Calculated properties

| formula | system | method | remark | oxygen-17 quadrupolar coupling C_Q [MHz] |
|---|---|---|---|---|
| a-InGaZnO4 obtained at a quenching rate of 3 K ps⁻¹ | O atom (bonded to 3 Ga and 1 Zn; to 3 Ga without the defect; 3.98 Å from the defect) at interstitial H (charge -1; as a hydroxyl; nearest metals Ga at 2.4 Å, In at 2.5 Å, Zn at 2.6 Å, In at 2.6 Å and Ga at 3.5 Å) | LAK on r²SCAN geometries | such values missed their lab check; a learned potential made the glass; metals trap two of the electrons, and in HSE06 such forms are almost never as stable as charge +1; includes a lasting rearrangement of the glass | 2.71 |